Calculated properties

Compound & System & Method & Remark & C 1s binding energy (referenced to the vacuum level of the adsorbate-free surface, calibrated to one measured line) [eV] \\
\hline
amorphous SiO2 with 4.1 OH per nm² & C atom (in C6H6N; bonded to H and 2 C; one of 5 alike) of the adsorbed product of the step OH* + aniline → NHPh* + H2O, coverage 0.69 per nm² & r²SCAN ΔSCF on r²SCAN+rVV10 geometries & its lab check passed, but had no case like this; one small patch, and a learned potential made the glass; the surface is metastable, as it has a lower form; the product may have lower forms & 289.97 \\